{"formula": "Mn6AlSnC2", "sg": "P4/mmm", "xc": "SevenNet-0 (machine-learned potential)", "volume [Å³/atom]": 11.4}
{"formula": "TiMnO₂Br₂", "sg": "Pmm2, no. 25", "case": "ε_[100] = +1%, uniaxial", "xc": "rev-vdW-DF2", "volume [Å³/atom]": 18.7}
{"formula": "Pb2ZrSnO6", "sg": "Pmm2", "xc": "SevenNet-0 (machine-learned potential)", "volume [Å³/atom]": 14.7}
{"formula": "InSc₃N₄", "sg": "R-3m, no. 166", "case": "ε_[0001] = +2.4%, uniaxial", "xc": "PET-OMat-S (machine-learned potential)", "volume [Å³/atom]": 12.1}